First-principles data

* NiP3 (Im-3): derived from the RPA on formation and cohesion (on r²SCAN's orbitals) RPA-calculated compound formation energy ΔE$_f$ per P -0.35 eV